Calculated properties

MnAlB [C2/m] was studied in r2SCAN, where its smallest interatomic separation equals 1.684 Å. A (001) film of YScSb2 (about 8 Å thick ({110} on the underlying cubic axes), with As for the outermost Sb) was studied in HSE06, where its E_vac − E_VBM equals 3.9 eV. Within WC, the (110) surface of ZrRhCuIn [F-43m] (11.3 Å film) is found to have an average DOS within approximately ±0.2 eV of the Fermi level of 0.683 states/eV per atom. C14 NbMn2 was studied in r2SCAN, where its unit-cell parameter a equals 4.782 Å and its c lattice constant equals 7.824 Å. Measurements on it find a = 4.88, c = 7.98 Å (C14).